DFT-r2SCAN predicts that an O vacancy holding one H in amorphous InGaZnO4 of low density (4.75 g/cm³) (remark: a learned potential made the glass; not checked against measurements; the RPA puts such levels lower in energy; some of its traps are shallow in r2SCAN, and may ionise in a larger cell) has a site-to-site variation (standard deviation) of the +1/-1 defect level of 0.25 eV and a σ[ε(+1/-1)] over sites, any downhill hops included for each charge state of 0.26 eV.